First-principles data

* CsAgF₅ (space group No. 12), fixed FrAgF₅ cell: r2SCAN (remark: without LO-TO splitting) highest phonon wavenumber at q = 0 (without LO–TO splitting) 601 cm^-1
* LaGe₅ (space group No. 71), +1.5% biaxial strain parallel to (100): r2SCAN (remark: without LO-TO splitting) highest phonon wavenumber at q = 0 (without LO–TO splitting) 213 cm^-1
* γ′-Ni3Al (space group Pm-3m), +1% uniaxial strain along [001]: vdW-DF2 (remark: without LO-TO splitting) highest phonon wavenumber at q = 0 (without LO–TO splitting) 285 cm^-1
* Li₃LaAs₂ (space group No. 164): HSE06 (remark: without LO-TO splitting) highest phonon wavenumber at q = 0 (without LO–TO splitting) 413 cm^-1